- CsIr₂Si₂ in I4/mmm: r²SCAN+rVV10 E_f -0.5 eV atom⁻¹
- Li₂Pt in P6/mmm, (10-10)-oriented surface: DFT-PBE work function Φ 2.8 eV
- Na₃VO₄ in Pmn2₁: DFT (r2SCAN) crystal density 2.60 g/cm^3, cohesive energy E_c 4.75 eV atom⁻¹; vs experiment: Na3VO4 (cubic): density = 2.722 g/cm³
- MgICl in P-3m1: r²SCAN+rVV10 average volume per atom 28 A^3/atom